First-principles data

With SOGGA, we obtain for rhombohedral As1 B2 Sb1 (R3m) (+3% strain along [1-100], no Poisson relaxation) a strain energy E_s of 10.95 meV atom⁻¹ and a uniaxial normal stress (compression negative) of 7.332 GPa.
Calculations on orthorhombic Ba1 N8 O1 Si6 (Imm2) (at 6 gigapascals) with r2SCAN+SOC yield a volume per atom of 11.6 Å3/atom.
Calculations on monoclinic Cr1 O6 Pb2 Sb1 (C2/m) with r²SCAN yield a polycrystalline transverse sound velocity of 2.947 km/s and a Debye temperature (elastic) of 422.2 K.
Calculations on orthorhombic lanthanum germanide (LaGe5) (Immm) with GGA-PBEsol yield a mean density of states in a window of roughly ±0.2 eV centred on E_F of 0.432 states/eV per atom.
With r2SCAN+D3(BJ), we obtain for WTa2S5Te (P3m1) (remark: without LO-TO splitting) a top zone-centre optical mode of 419 cm^-1.
With r2SCAN+D3(BJ)-ATM, we obtain for monoclinic Al3 N1 O6 P1 Sc3 (Cm) a mean electronic dielectric constant ε_∞ of 5.185 and an orientationally averaged refractive index in the long-wavelength limit of 2.277.
With r²SCAN, we obtain for monoclinic strontium magnesium oxide (SrMgO4) (C2) a calculated minimum direct energy gap of 4.025 eV.
With LDA, we obtain for orthorhombic Al2 Ga1 P2 Sb1 (Imm2) (remark: without LO-TO splitting) a top zone-centre optical mode of 422 cm^-1.
With TM, we obtain for monoclinic hafnium molybdenum tin sulfide (HfMoSn2S8) (C2/m) a volume per atom of 22.0 Å3/atom.
Calculations on tetragonal potassium magnesium zinc arsenide (K2MgZnAs2) (P-4m2) with PET-OMAD-S (machine-learned potential) yield a Hill-averaged shear modulus G_H of 18.79 GPa, an isotropic Young's modulus in the Voigt–Reuss–Hill (VRH) scheme of 46.32 GPa, a second-order elastic constant C11 of 68.41 GPa, a second-order elastic constant C12 of 12.44 GPa, a second-order elastic constant C13 of 16.40 GPa and a second-order elastic constant C33 of 39.06 GPa.
With MS1, we obtain for hexagonal C1 Cr2 Sn1 (P6_3/mmc) a mean density of states in a window of roughly ±0.2 eV centred on E_F of 0.488 states/eV per atom, a DOS spin polarization near E_F of 7.33 % and a maximum local spin moment of 1.407 Bohr magnetons.
Calculations on Au5Al (P-62m) with PET-OMat-S (machine-learned potential) (remark: without LO-TO splitting) yield a top zone-centre optical mode of 172 cm^-1.
With r²SCAN, we obtain for Ag4I3Cl (Pm-3m) a volume per atom of 27.1 Å3/atom.
With r²SCAN, we obtain for tetragonal strontium hafnium nitride (SrHfN2) (P4/nmm) (using the BaHfN2 cell parameters) a static dielectric constant of 39.7.
With EAM (force field), we obtain for tetragonal intermetallic Pd5Ag (P4/mmm) a volume per atom of 15.1 Å3/atom.
Calculations on LN-type ZnTiO3 (-3% [0001] uniaxial strain) with PET-OMAD-S+D3(BJ) (machine-learned potential) yield a strain energy E_s of 5.525 meV atom⁻¹ and a uniaxial normal stress (compression negative) of -5.815 GPa.
With DD-RSH-CAM, we obtain for NaLi3Sr2Te4 (Cm) a calculated band-gap energy of 3.85 eV.
With HSE, we obtain for orthorhombic Al3 As1 Ga1 Sb3 (Pmm2) a calculated band-gap energy of 1.21 eV.
In the lab, YScO3 (phase not stated) shows a band gap of 5.8 eV (film, co-sputtered on Ge). Calculations on hexagonal yttrium scandium oxide (YScO3) (P6_3/mmc) with DSH yield a calculated band-gap energy of 6.47 eV.
Calculations on ScPtNi2 (P4/mmm) (at 10 GPa) with GGA-PBEsol yield a lowest Γ-point phonon frequency excluding acoustic modes (imaginary reported as negative) of 173.1 cm^-1.
Calculations on tetragonal As1 In4 P1 Sb2 (P-4m2) with HISS+SOC yield a calculated band-gap energy of 0.40 eV.
Calculations on orthorhombic Al1 As2 Ga4 N3 (Imm2) with GGA-PBEsol yield an incompressibility of 113 GPa.
Calculations on monoclinic nickel tungsten selenide (NiWSe4) (P2/c) with GGA-PBEsol yield an incompressibility of 104 GPa.
Calculations on HfRh2Fe (P4/mmm) with r²SCAN (remark: not the ground state) yield a formation energy from the elements of -0.62 eV atom⁻¹.